{"formula": "gas-phase dissociation ZrCp2Cl → ZrCp2 + Cl", "xc": "ωB97M-V//ωB97X-D3(BJ)", "remark": "not checked against measurements", "bond dissociation energy (BDE) at 0 K [eV]": 5.27}
{"formula": "gas-phase dissociation Ti(NMe2)(OH)3 → Ti(NMe2)(OH)2 + OH", "xc": "r2SCAN-D4//ωB97X-D3(BJ)", "remark": "not checked against measurements", "bond dissociation energy (BDE) at 0 K [eV]": 4.70}
{"formula": "the gas-phase dissociation SiCl2(SMe) → SiCl(SMe) + Cl", "xc": "B2GP-PLYP-D3(BJ)//ωB97X-D3(BJ)", "remark": "not checked against measurements", "bond dissociation energy (BDE) at 0 K [eV]": 2.82}
{"formula": "the gas-phase dissociation MoCp2Br2 → MoCp2Br + Br", "xc": "B2GP-PLYP-D3(BJ)//ωB97X-D3(BJ)", "remark": "not checked against measurements", "bond dissociation energy (BDE) at 0 K [eV]": 2.62}
{"formula": "cleavage of the Si(NH₂)₃–H bond in gas-phase SiH(NH₂)₃", "xc": "ωB97M-V//ωB97X-D3(BJ)", "remark": "not checked against measurements", "bond dissociation energy (BDE) at 0 K [eV]": 4.09}
{"formula": "cleavage of the Ge(OH)–F bond in gas-phase GeF(OH)", "xc": "r2SCAN-D4//ωB97X-D3(BJ)", "remark": "not checked against measurements", "bond dissociation energy (BDE) at 0 K [eV]": 5.66}
{"formula": "gas-phase dissociation SiMe2(NC4H8) → SiMe(NC4H8) + CH3", "case": "ligand: pyrrolidino", "xc": "B2GP-PLYP-D3(BJ)//ωB97X-D3(BJ)", "remark": "not checked against measurements", "bond dissociation energy (BDE) at 0 K [eV]": 2.02}
{"formula": "vapor-phase TiF₄(C₂H₄) splitting into neutral TiF₄ and C₂H₄ fragments", "xc": "PBE0-D3(BJ)//ωB97X-D3(BJ)", "remark": "not checked against measurements", "bond dissociation energy (BDE) at 0 K [eV]": 0.14}